DFT results

GeRuTe (P21/c), at 300 K / DFT (r2SCAN) / median mean free path of heat-carrying phonons: 61 nm / median phonon group velocity (heat-carrying modes): 2.7 km/s / median phonon scattering time for heat-carrying modes: 20 ps
BaCa2V2O8 (barium calcium vanadium oxide) (R-3, rhombohedral), 600 K / DFT (r2SCAN) / κL: 1.4 W m-1 K-1 / lattice thermal conductivity without isotope scattering: 1.4 W m-1 K-1 / phonon thermal conductivity for a grain size of 100 nm: 1.3 W m-1 K-1 / lattice component of thermal diffusivity: 0.51 mm²/s / CV/V: 2.79 MJ/(m³ K) / anharmonic phonon line width in % of frequency (heat-capacity-weighted average): 6.4